DFT results

Within LDA (VWN), orthorhombic FrNaLiP (Pmn2_1) (remark: doubtful: it includes the strain energy of another functional's geometry) is found to have a FrNa2P–FrLi2P mixing energy (Pmmn endmembers as reference) of 50.12 meV per atom.
monoclinic Fr2Na3LiP2 (Pm) was studied in HSE06, where its FrNa2P–FrLi2P mixing energy (Pmmn endmembers as reference) equals 29.87 meV per atom.